Computed values

Q: What does r²SCAN+rVV10 give for Sc₈C₃N (R3̄m)?
A: The formation enthalpy is -0.82 eV atom⁻¹.

Q: What does r²SCAN give for InGaBi2 (I-42d)?
A: The formation enthalpy is -0.05 eV atom⁻¹.